Within DFT-r2SCAN, CoPt6Cu (Fm-3m) is found to have a Co 3d electron count per atom (filled states) of 7.5, a barycentre of the filled part of the Co 3d band referenced to the Fermi energy of -2.81 eV, a Pt 5d electron count per atom (filled states) of 9.0, a barycentre of the filled part of the Pt 5d band referenced to the Fermi energy of -3.53 eV, a Cu 3d electron count per atom (filled states) of 9.7 and a barycentre of the filled part of the Cu 3d band referenced to the Fermi energy of -2.20 eV. Within r2SCAN+U, triclinic Mn$_3$AlO$_6$ (#2) is found to have a Mn 3d electron count per atom (filled states) of 4.9, a barycentre of the filled part of the Mn 3d band referenced to the Fermi energy of -4.40 eV, an Al 3p electron count per atom (filled states) of 0.6, a barycentre of the filled part of the Al 3p band referenced to the Fermi energy of -5.46 eV, an O 2p electron count per atom (filled states) of 5.1 and a barycentre of the filled part of the O 2p band referenced to the Fermi energy of -4.49 eV. Within DFT-r2SCAN, monoclinic Ca$_6$N$_3$H$_2$ (#12) is found to have a N 2p electron count per atom (filled states) of 4.9, a normalized first moment of the occupied N 2p projected density of states about the VBM of -1.29 eV, a H 1s electron count per atom (filled states) of 1.6 and a normalized first moment of the occupied H 1s projected density of states about the VBM of -3.87 eV. triclinic Fe(O$_2$)F$_2$ (#2) was studied in r2SCAN+U+rVV10, where its Fe 3d electron count per atom (filled states) equals 6.1, its normalized first moment of the occupied Fe 3d projected density of states about the VBM equals -3.35 eV, its O 2p electron count per atom (filled states) equals 3.7, its normalized first moment of the occupied O 2p projected density of states about the VBM equals -5.72 eV, its F 2p electron count per atom (filled states) equals 5.7 and its normalized first moment of the occupied F 2p projected density of states about the VBM equals -5.21 eV. La5Ag2Sb (I4/mcm) was studied in DFT-r2SCAN, where its La 5d electron count per atom (filled states) equals 2.3, its barycentre of the filled part of the La 5d band referenced to the Fermi energy equals -1.42 eV, its La 4f electron count per atom (filled states) equals 0.1, its barycentre of the filled part of the La 4f band referenced to the Fermi energy equals -1.27 eV, its Ag 4d electron count per atom (filled states) equals 9.7 and its barycentre of the filled part of the Ag 4d band referenced to the Fermi energy equals -5.18 eV. triclinic MnOF$_2$ (#2) was studied in r2SCAN+U+rVV10, where its Mn 3d electron count per atom (filled states) equals 5.1, its normalized first moment of the occupied Mn 3d projected density of states about the VBM equals -1.80 eV, its O 2p electron count per atom (filled states) equals 3.7, its normalized first moment of the occupied O 2p projected density of states about the VBM equals -5.45 eV, its F 2p electron count per atom (filled states) equals 5.7 and its normalized first moment of the occupied F 2p projected density of states about the VBM equals -4.26 eV. Within DFT-r2SCAN, tetragonal FeRuAl$_2$ (#139) is found to have a Fe 3d electron count per atom (filled states) of 6.8, a barycentre of the filled part of the Fe 3d band referenced to the Fermi energy of -2.51 eV, a Ru 4d electron count per atom (filled states) of 7.7, a barycentre of the filled part of the Ru 4d band referenced to the Fermi energy of -2.48 eV, an Al 3p electron count per atom (filled states) of 2.2 and a barycentre of the filled part of the Al 3p band referenced to the Fermi energy of -4.02 eV. Within r2SCAN+rVV10, monoclinic NbI$_3$ (#15) is found to have a Nb 4d electron count per atom (filled states) of 4.0, a normalized first moment of the occupied Nb 4d projected density of states about the VBM of -2.67 eV, an I 5p electron count per atom (filled states) of 5.2 and a normalized first moment of the occupied I 5p projected density of states about the VBM of -3.17 eV. Within r2SCAN+rVV10, orthorhombic LiCeEuSe$_3$ (#63) is found to have a Ce 5d electron count per atom (filled states) of 1.8, a Ce 4f electron count per atom (filled states) of 1.3, a normalized first moment of the occupied Ce 4f projected density of states about the VBM of -0.52 eV, a Eu 5d electron count per atom (filled states) of 1.3, a Eu 4f electron count per atom (filled states) of 6.9 and a normalized first moment of the occupied Eu 4f projected density of states about the VBM of -0.06 eV. orthorhombic MnAl$_3$ (#62) was studied in DFT-r2SCAN, where its Mn 3d electron count per atom (filled states) equals 5.8, its barycentre of the filled part of the Mn 3d band referenced to the Fermi energy equals -2.47 eV, its Al 3p electron count per atom (filled states) equals 2.2 and its barycentre of the filled part of the Al 3p band referenced to the Fermi energy equals -4.21 eV. Within DFT-r2SCAN, Pu2N2Se (P-3m1) is found to have a Pu 6d electron count per atom (filled states) of 1.7, a normalized first moment of the occupied Pu 6d projected density of states about the VBM of -3.30 eV, a Pu 5f electron count per atom (filled states) of 5.0, a normalized first moment of the occupied Pu 5f projected density of states about the VBM of -1.52 eV, a N 2p electron count per atom (filled states) of 3.7 and a normalized first moment of the occupied N 2p projected density of states about the VBM of -3.00 eV. Within r2SCAN+rVV10, orthorhombic RuOBrCl (#44) is found to have a Cl 3p electron count per atom (filled states) of 5.3 and a normalized first moment of the occupied Cl 3p projected density of states about the VBM of -3.50 eV. Within r2SCAN+U, RbK2CrF8 (P2/m) is found to have a F 2p electron count per atom (filled states) of 5.6 and a normalized first moment of the occupied F 2p projected density of states about the VBM of -2.65 eV. Within r2SCAN+U+rVV10, Rb3Ag2CuCl8 (C2/m) is found to have a Rb 4p electron count per atom (filled states) of 6.0, a normalized first moment of the occupied Rb 4p projected density of states about the VBM of -9.19 eV, an Ag 4d electron count per atom (filled states) of 9.7, a normalized first moment of the occupied Ag 4d projected density of states about the VBM of -2.39 eV, a Cu 3d electron count per atom (filled states) of 9.4 and a normalized first moment of the occupied Cu 3d projected density of states about the VBM of -3.43 eV. Within DFT-r2SCAN, trigonal Pu$_2$(CN$_2$)N$_2$ (#164) is found to have a Pu 6d electron count per atom (filled states) of 1.5, a normalized first moment of the occupied Pu 6d projected density of states about the VBM of -3.61 eV, a Pu 5f electron count per atom (filled states) of 4.9, a normalized first moment of the occupied Pu 5f projected density of states about the VBM of -1.35 eV, a C 2p electron count per atom (filled states) of 1.9 and a normalized first moment of the occupied C 2p projected density of states about the VBM of -6.33 eV.